Task: estimate the RPBE//r²SCAN+rVV10 result for the reaction O-H* + AlMe3 → O-AlMe2* + CH4 (first ligand exchange) on amorphous SiO2 with a surface OH density of 4.1 nm⁻² (1.45 nm² supercell) (remark: not checked against measurements; one patch of a glass that a learned potential made).
Answer: reactant Ead (negative for exothermic adsorption) -0.24 eV, reaction energy from separated reactants to separated products -2.00 eV, reaction energy at the best site found, after byproduct desorption and relative to the separated reactants -2.10 eV, reaction energy ΔE from non-interacting reactants to adsorbed products, desorption not included -1.83 eV and desorption energy of the gaseous byproduct -0.17 eV

Task: estimate the rev-vdW-DF2 result for the reaction SiBrCl* → SiCl* + Br* on Si-terminated hexagonal MoSi2(10-11) (remark: not checked against measurements; the surface itself rearranges).
Answer: energy change of the surface reaction, each species adsorbed on its own -0.54 eV

Q: What does LAK + Landauer transport give for phosphorus at the symmetric [001] tilt boundary Σ13 (510) of bcc molybdenum (interstitial, 3.95 solute atoms/nm²) (remark: the same calculation in r2SCAN missed its lab check on pure metals' clean boundaries; may not be converged)?
A: The added area-specific resistance vs. the undoped boundary is 0.331 fΩ m², the RA product is 0.956 fΩ m², the R̄ is 53.3 % and the conductance per area from the Landauer formula is 0.5577 ×10¹⁵ S/m².

Task: estimate the r2SCAN result for interstitial O in 4H-SiC in P63mc (4H polytype, charge -2).
Answer: on-site force constant of O along the softest direction 23.2 eV/Å², O self-force constant in the principal direction of intermediate stiffness 23.2 eV/Å² and maximum principal value of the onsite force-constant tensor Φii of the oxygen atom 26.5 eV/Å²

Task: estimate the HSE06 on r²SCAN geometries result for an O atom (bonded to 3 In; 3.41 Å from the defect) at an O vacancy holding one H (charge -1; as H on metal; the missing O was bonded to 2 In and 1 Ga; nearest metals Ga at 1.9 Å, In at 2.0 Å, In at 2.2 Å, Zn at 3.3 Å and Zn at 3.4 Å) in low-density amorphous InGaZnO4 (4.75 g/cm³) (remark: such values missed their lab check; a learned potential made the glass; the structure isn't a minimum in HSE06; metals trap two of the electrons, and in HSE06 such forms are almost never as stable as charge +1).
Answer: ¹⁷O quadrupole coupling constant (C_Q) 5.38 MHz

Task: estimate the PBE0-D3(BJ)/SMD//B3LYP-D4 result for the aqueous reaction H2O + Ti(OH)2(OOH)(NHTi(OH)3) → Ti(OH)3(OOH) + Ti(OH)3(NH2) (undissociated molecules at 1 mol/L in pure water, no explicit solvent) (remark: checked against only a few measurements).
Answer: Gibbs free energy of reaction at 25 °C -39.0 kJ mol⁻¹

Task: estimate the r²SCAN+rVV10 result for Hf0.5Zr0.5O2 in the polar orthorhombic Pca2_1 structure with Al replacing 3.12% and Y replacing 3.12% of the cations, charge-balanced by vacancies on 1.56% of the O sites (stress-free boundary conditions, one quasirandom Hf15Zr15AlYO63 simulation cell, whole-cell polarization switching that swaps polar and spacer layers) (remark: this method missed its lab check; another path to the same state is lower; real films switch at far lower fields).
Answer: Ec,int from the path's maximum slope, forward direction 16.6 MV/cm and ideal coercive field from the steepest point of the switching energy profile, backward 11.0 MV/cm

Q: What does transition-state theory on rev-vdW-DF2//r²SCAN+rVV10 give for the reaction [C4H10O3P]* + Ru(tmm)(CO)3 → [C4H10O3P]Ru(tmm)(CO)2* + CO (Ru(tmm)(CO)3 = tricarbonyl(trimethylenemethane)ruthenium) at a full inhibitor layer of butylphosphonic acid (bound by BuPO3H2 + OH* → PC4H10O3* + H2O; 5.6 per nm²) on Cu2O(100) with 5.6 bridging OH per 100 Å² (model for the native oxide on copper) (lateral cell area 1.43 nm², under 10 Pa of gas) (remark: not checked against measurements; from a constrained structure, not a true saddle; the final products' energy is unknown; with estimated vibrations)?
A: The base-10 logarithm of the per-site net rate in s⁻¹ at 150 °C, assuming no competing reactions is -82.1, the base-10 logarithm of the per-site net rate in s⁻¹ at 250 °C, assuming no competing reactions is -66.5 and the base-10 logarithm of the per-site net rate in s⁻¹ at 350 °C, assuming no competing reactions is -56.0.

Task: estimate the r2SCAN result for the recoil ejection of Cl from the surface of initially bare Cu(110), then modified (added Cl: 2.8 per nm²) (kick along the outward normal to the Cl atom, which has 2 Cl-Cu bonds to the surface and is outermost, 0.72 nm² cell at 0 K).
Answer: mean length of its Cl-Cu bonds to the surface (before the kick) 2.23 Å, Bader partial charge on the recoil chlorine atom before it is kicked -0.53 e and mean Bader charge on the bonded Cu neighbors before the kick 0.21 e

Q: What does HSE06 on r²SCAN geometries give for an O atom (bonded to 2 In and 1 Zn; 3.06 Å from the defect) at an O vacancy holding two H (charge +2; as one H on metal and a hydroxyl; the missing O was bonded to 4 In; nearest metals In at 2.1 Å, In at 2.3 Å, In at 2.6 Å, In at 2.6 Å and In at 3.3 Å) in amorphous InGaZnO_x (In/Ga/Zn molar ratio 4/2/3) (remark: such values missed their lab check; a learned potential made the glass)?
A: The ¹⁷O quadrupole coupling constant (C_Q) is 4.22 MHz.

Q: What does HISS give for H interstitial (H_i) near the interface, nitrided SiO2 on 4H-SiC polar faces (1.2 Å into the amorphous SiO2 from interface 2, the C face, (000-1), of 4H-SiC against nitrided SiO2, bonded to 1 N at charge +1, bonded to 1 O at charge -1) (remark: one site in one model; the H stays a proton, with its electrons on the stack's own atoms; its depth differs with its charge; the same calculation in HSE06 missed its lab check)?
A: The (+1/-1) charge transition level above the VBM of 4H-SiC is 2.47 eV.

Task: estimate the optB88-vdW//rev-vdW-DF2 result for atomic I adsorbed on Al-terminated θ-CuAl2(001) (remark: the same calculation in rev-vdW-DF2 missed its lab check).
Answer: energy of adsorption (negative = exothermic) -2.83 eV and ΔEf [HI(g)/H2(g) reference] -1.75 eV

Q: What does LDA give for Lu-doped polar orthorhombic Hf0.5Zr0.5O2 (Pca2₁) with Lu on 12.5% of cation sites and charge-compensating vacancies on 3.12% of O sites (stress-free, Hf14Zr14Lu4O62 SQS supercell, one configuration) (remark: not checked against measurements)?
A: The polycrystalline bulk modulus in the Hill approximation is 225 GPa and the G_VRH is 91 GPa.

Q: What does PBE0-D3(BJ)//ωB97X-D3(BJ) give for the gas-phase dissociation SiMe(vinyl) → Si(vinyl) + CH3 (remark: not checked against measurements)?
A: The bond cleavage energy at 0 K is 3.04 eV.

Task: estimate the HSE06 on r²SCAN geometries result for an O atom (bonded to 2 In and 2 Zn; 2.89 Å from the defect) at interstitial H (charge -1; as a hydroxyl; nearest metals Zn at 2.3 Å, Zn at 2.5 Å, Zn at 2.6 Å, In at 2.9 Å and Zn at 2.9 Å) in amorphous InGaZnO_x (In/Ga/Zn molar ratio 1/1/2) (remark: such values missed their lab check; a learned potential made the glass; it may ionize in a larger cell; metals trap two of the electrons, and in HSE06 such forms are almost never as stable as charge +1; includes a lasting rearrangement of the glass).
Answer: ¹⁷O quadrupole coupling constant (C_Q) -2.11 MHz

Q: What does HSE06 on r²SCAN geometries give for an O atom (bonded to 2 In, 1 Ga and 1 Zn; 3.73 Å from the defect) at interstitial H (charge +1; as a hydroxyl; nearest metals Ga at 2.5 Å, In at 2.6 Å, Zn at 2.7 Å, Ga at 2.9 Å and Ga at 3.3 Å) in amorphous InGaZnO_x (In/Ga/Zn molar ratio 1/3/2) (remark: such values missed their lab check; a learned potential made the glass; the sign means little, as η is near 1)?
A: The ¹⁷O quadrupole coupling constant (C_Q) is -1.62 MHz.